decomposition of surface-bound CH<sub>2</sub>CHCC to surface-bound CHCHCC and hydrogen adatom on Ru(10-15) by rev-vdW-DF2 → length of the breaking C-H bond in the transition state 1.57 angstrom, imaginary frequency of the transition state (magnitude, rigid slab) 941 cm-1, net Bader charge on the adsorbate in the activated complex -1.00 e, zero-point vibrational energy correction to the forward reaction barrier -0.18 eV